Within r2SCAN, SrZn(AsO4)(OH) (space group P212121, orthorhombic) is found to have a largest shear thickness coupling k2 of 1.3 %, a largest clamped film e31f of 0.28 C/m² and a largest harvesting figure of 0.94 GPa.

Within r2SCAN, Sr2Bi2O5 (space group Pnma, orthorhombic) is found to have an energy above hull of 0.0 meV/atom, a cohesive energy of 4.61 eV/atom, a density of 6.55 g/cm³ and a formation energy with spin-orbit coupling of -2.054 eV/atom. Measurements on Sr2Bi2O5 (phase not stated) find a density of 6.628 g/cm³ (from XRD lattice parameters).

HP-LaPtSn was studied in r2SCAN, where its highest phonon energy equals 21 meV.

Electron carriers in SrCdBi2 (space group I4/mmm, tetragonal) was studied in r²SCAN + SOC (remark: The undoped crystal's own electrons and holes change the coefficient by 10 μV/K or more up to 10²⁰ per cm³ at 300 K, up to 10²⁰ at 600 K and up to 10²¹ at 900 K, and the second set's often at heavier doping and lower temperature too. Those values hang on the overlap, and on giving electrons and holes the same relaxation time. r2SCAN can close a real gap. HSE06 gives these bands no gap), where its Seebeck coefficient at 300 K (doping 1e+18 per cm³) equals -90 μV/K, its Seebeck coefficient at 300 K (doping 1e+19 per cm³) equals -90 μV/K, its Seebeck coefficient at 300 K (doping 1e+20 per cm³) equals -84 μV/K and its Seebeck coefficient at 300 K (doping 1e+21 per cm³) equals -19 μV/K.